- Na₃BiMg₂O₆ [C2/m, #12]: DFT (r2SCAN) electron DOS effective mass 0.48 m_0, conduction band effective density of states Nc at 300 K 8.5e+18 cm^-3, gap to the next-higher conduction band 4.42 eV, mh 4.9 m_0, density of states effective mass of holes 8.2 m_0, VB effective density of states at 300 K 5.9e+20 cm^-3
- K₂PbCl₄F₂ [C2/m, #12]: r2SCAN+rVV10 electron DOS effective mass 0.75 m_0, conduction band effective density of states Nc at 300 K 1.6e+19 cm^-3, gap to the next-higher conduction band 4.54 eV, mh 1.6 m_0, density of states effective mass of holes 2.7 m_0, VB effective density of states at 300 K 1.1e+20 cm^-3
- Tl₂TeBr₆ [P4/mnc, #128]: r2SCAN+rVV10 electron DOS effective mass 1.5 m_0, conduction band effective density of states Nc at 300 K 4.7e+19 cm^-3, gap to the next-higher conduction band 0.00 eV, mh 3.3 m_0, density of states effective mass of holes 7.7 m_0, VB effective density of states at 300 K 5.4e+20 cm^-3
- c-Zr₃N₄ [I4̄3d, #220]: DFT (r2SCAN) electron DOS effective mass 0.66 m_0, conduction band effective density of states Nc at 300 K 1.3e+19 cm^-3, gap to the next-higher conduction band 0.00 eV, mh 0.80 m_0, density of states effective mass of holes 1.8 m_0, VB effective density of states at 300 K 5.9e+19 cm^-3
- K₂V₃Br₈ [C2/m, #12]: r2SCAN+U+rVV10 electron DOS effective mass 8.6 m_0, conduction band effective density of states Nc at 300 K 6.4e+20 cm^-3, CB1–CB2 separation within the CBM spin channel 0.01 eV, opposite-spin CB edge relative to the overall CB minimum 0.00 eV, mh 13 m_0, density of states effective mass of holes 9.9 m_0
- ScCrF6 [Fm-3m]: r2SCAN+U electron DOS effective mass 3.3 m_0, conduction band effective density of states Nc at 300 K 1.5e+20 cm^-3, CB1–CB2 separation within the CBM spin channel 0.04 eV, mh 6.5 m_0, density of states effective mass of holes 8.0 m_0, VB effective density of states at 300 K 5.7e+20 cm^-3
- CdRh2O4 [Fd-3m]: DFT (r2SCAN) electron DOS effective mass 1.9 m_0, conduction band effective density of states Nc at 300 K 6.5e+19 cm^-3, gap to the next-higher conduction band 0.00 eV, mh 3.4 m_0, density of states effective mass of holes 10 m_0, VB effective density of states at 300 K 8.5e+20 cm^-3
- LiBaVF6 [C2]: r2SCAN+U electron DOS effective mass 32 m_0, conduction band effective density of states Nc at 300 K 4.5e+21 cm^-3, CB1–CB2 separation within the CBM spin channel 1.97 eV, opposite-spin CB edge relative to the overall CB minimum 1.25 eV, density of states effective mass of holes 28 m_0, VB effective density of states at 300 K 3.8e+21 cm^-3
- Rb₂NiWS₄ [Fddd, #70]: r2SCAN+rVV10 electron DOS effective mass 1.7 m_0, conduction band effective density of states Nc at 300 K 5.3e+19 cm^-3, gap to the next-higher conduction band 0.01 eV, mh 2.3 m_0, density of states effective mass of holes 3.1 m_0, VB effective density of states at 300 K 1.4e+20 cm^-3
- Cu₂RhTeO₆ [P1̄, #2]: DFT (r2SCAN) electron DOS effective mass 3.7 m_0, conduction band effective density of states Nc at 300 K 1.8e+20 cm^-3, CB1–CB2 separation within the CBM spin channel 0.06 eV, opposite-spin CB edge relative to the overall CB minimum 0.57 eV, mh 4.9 m_0, density of states effective mass of holes 4.9 m_0
- MgCdS2 [P1]: DFT (r2SCAN) electron DOS effective mass 0.23 m_0, conduction band effective density of states Nc at 300 K 2.8e+18 cm^-3, gap to the next-higher conduction band 1.57 eV, mh 1.5 m_0, density of states effective mass of holes 3.6 m_0, VB effective density of states at 300 K 1.7e+20 cm^-3
- CsSrVBr₆ [P312, #149]: r2SCAN+U+rVV10 electron DOS effective mass 4.4 m_0, conduction band effective density of states Nc at 300 K 2.3e+20 cm^-3, CB1–CB2 separation within the CBM spin channel 1.28 eV, opposite-spin CB edge relative to the overall CB minimum 1.25 eV, mh 11 m_0, density of states effective mass of holes 7.2 m_0
- Rb₃DyTa₂O₈ [P3̄m1, #164]: DFT (r2SCAN) electron DOS effective mass 0.50 m_0, conduction band effective density of states Nc at 300 K 8.8e+18 cm^-3, gap to the next-higher conduction band 0.20 eV, mh 4.6 m_0, density of states effective mass of holes 9.6 m_0, VB effective density of states at 300 K 7.5e+20 cm^-3
- C₂₀H₁₀N₄O₂ [P1̄, #2]: r2SCAN+rVV10 electron DOS effective mass 3.8 m_0, conduction band effective density of states Nc at 300 K 1.8e+20 cm^-3, gap to the next-higher conduction band 1.09 eV, mh 3.5 m_0, density of states effective mass of holes 3.5 m_0, VB effective density of states at 300 K 1.6e+20 cm^-3
- BaCuNpSe₃ [P2₁/m, #11]: r2SCAN+rVV10 electron DOS effective mass 0.30 m_0, conduction band effective density of states Nc at 300 K 4.1e+18 cm^-3, CB1–CB2 separation within the CBM spin channel 0.37 eV, opposite-spin CB edge relative to the overall CB minimum 0.33 eV, mh 1.1 m_0, density of states effective mass of holes 1.0 m_0
- Sr₂CrCl₆ [P2₁/c, #14]: r2SCAN+U+rVV10 electron DOS effective mass 9.8 m_0, conduction band effective density of states Nc at 300 K 7.7e+20 cm^-3, CB1–CB2 separation within the CBM spin channel 0.00 eV, opposite-spin CB edge relative to the overall CB minimum 1.67 eV, mh 25 m_0, density of states effective mass of holes 8.9 m_0